Simulation summary

Within r2SCAN+rVV10, the reaction MoO2Cl2 → MoO2Cl* + Cl* (dissociative adsorption) on (110)-oriented Mo surface carrying 50% of a monolayer of O in threefold hollows with 2×1 ordering (1.12 nm² cell) (remark: its electronic state is in doubt; other bonds change too) is found to have a QTAIM (Bader) charge of the reacting Cl atom at the transition state of -0.59 e.